| crystal | space group | system | theory | surface energy per unit area [J/m^2] |
|---|---|---|---|---|
| TaHf2Si2 | P4/mbm, No. 127 | (211) facet | DFT-PBEsol | 2.43 |